Computed values

According to r2SCAN on HSE06 geometries, Nb on Zr's site next to interstitial F in monoclinic ZrO2 (space group P21/c) (charge -1, spin 1/2, about C1 symmetry, nucleus: O with 3 Zr at 2.16 to 2.26 Å and 1 Nb at 2.19 Å, 2.19 Å from the atom with the most spin) (remark: in a test radical the isotropic part was over 25% off the all-electron value) has an isotropic ¹⁷O hyperfine coupling a of -2.56 MHz and an axial ¹⁷O hyperfine coupling b (A∥ = a + 2b) of -3.58 MHz.

According to r2SCAN on HSE06 geometries, Mg on Al's site next to O on N's site in wurtzite AlN (space group P63mc) (charge +1, spin 1/2, about Cs symmetry, nucleus: O with 3 Al at 1.89 to 1.93 Å and 1 Mg at 2.02 Å, part of the defect, 3.36 Å from the atom with the most spin) has a quadrupole coupling eQVzz/h of ¹⁷O of 1.82 MHz and a net spin on the atom (in its Voronoi cell) of 0.001 electrons.

At the PBE0-D3(BJ)/SMD//B3LYP-D4 level, the aqueous cleavage of the Ge-O bond of GeH2(GeH3)-OH (a cluster model of germanium) by acid hydrolysis with H3O⁺ (explicit solvation by 3 further H2O, 1 mol dm⁻³ etchant, by an associative mechanism) (remark: this method missed its lab check; no saddle was found, so a constrained structure stands in for it) shows a Gibbs energy of the first transition state relative to the separated reactants (Ge-O forms, 25 °C) of 28.1 kJ/mol and a Gibbs energy of the second transition state relative to the separated reactants (Ge-O breaks, 25 °C) of 25.6 kJ/mol.

At the HSE06 on r2SCAN geometries level, a Zn atom (bonded to 3 O; to 4 O without the defect; 2.57 Å from the defect) at an O vacancy (charge +2; the missing O was bonded to 1 Ga and 3 Zn; nearest metals Ga at 2.1 Å, Zn at 2.4 Å, Zn at 2.4 Å, Zn at 2.6 Å and Zn at 3.3 Å) in a-Ga-Zn-O (cation ratio Ga:Zn = 1:2) (remark: such values missed their lab check; a learned potential made the glass; includes a lasting rearrangement of the glass) shows a quadrupole coupling C_Q of ⁶⁷Zn of 54.1 MHz.

At the DFT (r2SCAN) level, $\mathrm{P_{Al}}$ in α-Al$_{2}$O$_{3}$ (space group R$\bar{3}$c) (charge -2, C3 symmetry, atom: the defect's P, with 3 O as neighbours) shows an on-site force constant (stiffest axis, with all other atoms held) of 17.8 eV/Å², an on-site force constant (middle axis, with all other atoms held) of 14.2 eV/Å² and an on-site force constant (softest axis, with all other atoms held) of 14.2 eV/Å².

According to B3LYP-D4/C-PCM, TS3 of aqueous Ti-O bond cleavage in Ti(OH)$_{3}$-OTi(OH)$_{3}$ (a TiO$_{2}$ cluster model) by HF$_{2}$⁻ with NH$_{4}$⁺ (3 further explicit waters, etchant at 1 mol/L, its parts already together, a path on which the metal first binds the new group; at this point: H transfer) has a Ti-O distance (bond to the leaving group) of 1.933 Å and a magnitude of the imaginary frequency of 662 cm-1.

At the DFT (r2SCAN) level, an O atom (bonded to 1 In and 2 Ga; 2.77 Å from the defect) at an O vacancy with one H 6.0 Å away (charge -1; as H on metal; the missing O was bonded to 1 In and 2 Ga; the metals nearest to the vacant site are In at 2.0 Å, Zn at 2.3 Å, Ga at 2.5 Å, Ga at 3.0 Å and In at 3.1 Å) in a-InGaZnO (In:Ga:Zn = 2:3:1) (remark: such values missed their lab check; a learned potential made the glass; it may ionize in a larger cell; metals trap two of the electrons, and in HSE06 such forms are almost never as stable as charge +1) shows a quadrupole coupling C_Q of ¹⁷O of 5.08 MHz and a field-gradient asymmetry η of 0.83.

At the DFT (r2SCAN) level, an O atom (bonded to 2 Ga and 1 Zn; 3.74 Å from the defect) at an O vacancy holding one H (charge +1; as H on metal; the missing O was bonded to 3 Ga; nearest metals Ga at 1.9 Å, Ga at 2.0 Å, Ga at 2.1 Å, Ga at 3.0 Å and Ga at 3.5 Å) in amorphous Ga-Zn oxide (Ga:Zn = 5:1) (remark: such values missed their lab check; a learned potential made the glass; the sign means little, as η is near 1) shows a quadrupole coupling C_Q of ¹⁷O of -5.35 MHz and a field-gradient asymmetry η of 0.94.

According to DFT (r2SCAN), Rh (space group Fm$\bar{3}$m) (uniaxial strain ε$_{zz}$, z ⊥ (110), ε$_{xx}$ = ε$_{yy}$ = ε$_{xy}$ = 0) (remark: run without spin, though a magnetic state lies lower at the highest stress; past the first instability in r2SCAN) has a volume change (at 48% tensile strain) of 48.0 %, a volume change (at 51% tensile strain) of 51.0 %, a volume change (at 54% tensile strain) of 54.0 % and a volume change (at 57% tensile strain) of 57.0 %.

According to DFT (PBEsol), interstitial He at the 1/2⟨110⟩ edge dislocation in Au (space group Fm$\bar{3}$m) (b = 1/2⟨110⟩, line direction ⟨112⟩, slip plane (111), defect spacing of 10.0 Å along the line) (remark: the same calculation in r2SCAN missed its lab check in other metals) has a binding energy to the dislocation (positive if they attract) of 1.24 eV.

At the DFT (r2SCAN) level, Ag at the grain boundary of a Σ13 (431)[$\bar{1}$11] symmetric tilt bicrystal of bcc Mo (0.99 solute atoms/nm²) (remark: this method missed its lab check) shows a segregation energy from its most stable site in bulk Mo (negative if bound) (most stable site) of -0.73 eV.

At the HSE06 at r2SCAN's lattice level, the $\mathrm{C_{O}}$–$\mathrm{Si_{Hf}}$ center in ferroelectric orthorhombic HfO$_{2}$ (C1-symmetric defect at the 4-fold O site, q = +1) shows a bond length C-O (at the defect) of 1.422 Å and a mean distance from Si to 3 O neighbours (for the defect's Si) of 1.662 Å.

At the transition-state theory with Eckart tunneling on PW6B95-D3(BJ)//ωB97X-D3(BJ) level, the gas-phase protolysis SiH2ClOH + H2O → SiH2(OH)2 + HCl (remark: the same calculation in ωB97M-V missed its lab check on rates) shows a log10 of the rate constant in cm³ molecule⁻¹ s⁻¹ (100 °C, high-pressure limit) of -23.6, a log10 of the rate constant in cm³ molecule⁻¹ s⁻¹ (200 °C, high-pressure limit) of -21.5, a log10 of the rate constant in cm³ molecule⁻¹ s⁻¹ (300 °C, high-pressure limit) of -20.2 and a log10 of the rate constant in cm³ molecule⁻¹ s⁻¹ (400 °C, high-pressure limit) of -19.2.

At the PBEsol + dilute-defect thermodynamics level, MoSi$_{2}$ (space group I4/mmm) (0.2 atomic percent excess silicon) (remark: the same calculation in r2SCAN missed its lab check on diffusion in compounds; a lower path may exist; may not be converged with the cell's size) shows an effective activation energy at 300 °C of diffusion by the Mo vacancy, formation plus migration (in the basal plane) of 5.59 eV, an effective activation energy at 300 °C of diffusion by the Si antisite-vacancy pair, formation plus migration (in the basal plane) of 4.21 eV, an effective activation energy at 300 °C of diffusion by the divacancy, formation plus migration (in the basal plane) of 6.74 eV and an effective activation energy at 300 °C of diffusion by the Mo interstitial, formation plus migration (in the basal plane) of 12.16 eV.

According to DFT (r2SCAN), an O atom (neighbours Ga at 1.81 Å (which has 4 O), Ga at 1.95 Å (5 O), In at 2.22 Å (6 O); 2.66 Å from the defect) at an O vacancy (charge 0; the missing O was bonded to 1 In and 3 Ga; nearest metals Ga at 1.6 Å, Ga at 1.7 Å, Ga at 2.3 Å, In at 2.7 Å and Ga at 3.2 Å) in a-In-Ga-O (cation ratio In:Ga = 1:2) (remark: such values missed their lab check; a learned potential made the glass; the sign means little, as η is near 1) has a quadrupole coupling C_Q of ¹⁷O of -4.15 MHz and a field-gradient asymmetry η of 0.88.

According to transition-state theory on rev-vdW-DF2//r2SCAN+rVV10, the etch step *SbH + HCl(g) → Cl (on 1 Ga) + *SbH-H (HCl splitting its H-Cl bond; once the site has reacted with 1 HCl) on bare GaSb(110) (1.58 nm² cell) (remark: not checked against measurements) has a log10 of the rate of crossing the barrier in s⁻¹ (from the gas at 1 Torr, per free site, 25 °C) of 1.9, a log10 of the rate of crossing the barrier in s⁻¹ (from the gas at 1 Torr, per free site, 250 °C) of 2.4, a log10 of the rate of crossing the barrier in s⁻¹ (from the gas at 1 Torr, per free site, 600 °C) of 2.8, a log10 of the rate constant of crossing the barrier in s⁻¹ (from the adsorbed state, 25 °C) of 2.6, a log10 of the rate constant of crossing the barrier in s⁻¹ (from the adsorbed state, 250 °C) of 7.1 and a log10 of the rate constant of crossing the barrier in s⁻¹ (from the adsorbed state, 600 °C) of 9.6.

According to r2SCAN-D4/SMD//B3LYP-D4, the cleavage of the Ge–Ge bond in the Ge cluster model Ge(GeH$_{3}$)(OH)F-GeH$_{3}$ by aqueous HF$_{2}$⁻ (explicit solvation by 3 further H2O, 1 mol dm⁻³ etchant, by an associative mechanism) (remark: this method missed its lab check; the vibrations don't confirm a saddle) has a Gibbs energy of the first transition state relative to the separated reactants (Ge-F forms and 2 H transfers, 25 °C) of 25.8 kJ/mol.

According to DFT (r2SCAN), an excess Li atom in non-crystalline Ta$_{4}$N (geometry-optimized from the largest cavities, site average) (remark: a learned potential made the glass) has a Bader charge of Li (at rest) of 0.80 e, a Bader volume of Li (at rest) of 2.7 Å³, a magnetic moment of Li (at rest) of 0 μB and a distance from Li to its nearest atom (at rest) of 2.18 Å.

At the ωB97M-V//ωB97X-D3(BJ) level, the gas-phase abstraction Ti(N(CH3)2)2Cl2 + CH3 → Ti(N(CH3)2)2Cl + CH3Cl (remark: this method missed its lab check on transition metals' reaction enthalpies) shows a reaction enthalpy at 298 K of 66.1 kJ/mol, a Gibbs energy of reaction at 100 °C and 1 bar of 61.0 kJ/mol, a Gibbs energy of reaction at 200 °C and 1 bar of 60.3 kJ/mol, a Gibbs energy of reaction at 300 °C and 1 bar of 59.9 kJ/mol and a Gibbs energy of reaction at 400 °C and 1 bar of 59.7 kJ/mol.

According to PBEsol on rescaled r2SCAN geometries, the C-O pair (interstitial C and interstitial O) in W (space group Im$\bar{3}$m) (supercell with 108 lattice sites) (remark: not checked against measurements; the interaction reaches far, so further shells and periodic images may matter) has a binding energy (of the most stable configuration found, positive if they attract) of 0.508 eV.

According to r2SCAN-D4//ωB97X-D3(BJ), MoOCl$_{4}$ + PH$_{3}$ → MoO(PH$_{2}$)Cl$_{3}$ + HCl (gas-phase protonolysis) (remark: the same calculation in ωB97M-V missed its lab check on activation energies) has an activation enthalpy at 298 K (from separated reactants, singlet path) of 53.8 kJ/mol.

According to r2SCAN+rVV10, antipolar orthorhombic (Pbca) Hf0.5Zr0.5O2 with Y on 12.5% of the cation sites and W on 6.25% of the cation sites (stress-free, one quasi-random Hf13Zr13Y4W2O64 cell) has a mean Bader charge of Y of 2.25 e, a mean Bader charge of Hf of 2.73 e, a mean Bader charge of Zr of 2.69 e, a mean Bader charge of W of 3.13 e and a mean Bader charge of O of -1.34 e.

At the transition-state theory with Eckart tunneling on CCSD(T)//ωB97X-D3(BJ) level, the gas-phase oxidative addition of CH$_{3}$OH to Rh(CH$_{2}$CHCH$_{2}$)(CO)$_{2}$ to form RhH(CH$_{2}$CHCH$_{2}$)(CH$_{3}$O)(CO)$_{2}$ (remark: the same calculation in ωB97M-V missed its lab check on rates; may be far slower at low pressure; its basis overbinds saddles with such heavy atoms, so the barrier is probably too low) shows a log10 of the rate constant in cm³ molecule⁻¹ s⁻¹ (100 °C, high-pressure limit) of -37.1, a log10 of the rate constant in cm³ molecule⁻¹ s⁻¹ (200 °C, high-pressure limit) of -32.4, a log10 of the rate constant in cm³ molecule⁻¹ s⁻¹ (300 °C, high-pressure limit) of -29.3 and a log10 of the rate constant in cm³ molecule⁻¹ s⁻¹ (400 °C, high-pressure limit) of -27.0.

According to ωB97M-V/SMD//B3LYP-D4 with 12 explicit outer waters and a learned potential's vibrations, the aqueous conversion of [Co(C6H15NO3)(H2O)2]²⁺ (octahedral, quartet, ligand bound by 3 alcohol OH and 1 amine N, protonated at coordinated alcohol O ×3) to [Co(C6H15NO3)(H2O)3]²⁺ (octahedral, quartet, ligand bound by 2 alcohol OH and 1 amine N, protonated at alcohol O and coordinated alcohol O ×2) (balanced by liquid water; ligand, in any protonation state: triethanolamine) (remark: not checked against measurements; unsure by about 10 kJ/mol) has a standard Gibbs energy change at 25 °C of 7.0 kJ/mol.